Crystal & Space group & Method & Result \\
\hline
Sr2Pd5Zn5 & Pmmm & DFT-r2SCAN & number of 4d electrons per palladium atom in filled states 9.6; Pd 4d-band center vs. EF (occupied states) -3.00 eV; number of 3d electrons per zinc atom in filled states 10; Zn 3d-band center vs. EF (occupied states) -7.46 eV \\
orthorhombic K2BeVSe4 & Fddd & r2SCAN+rVV10 & spontaneous magnetization 0.054 T; spin polarization P at the Fermi energy 100 % \\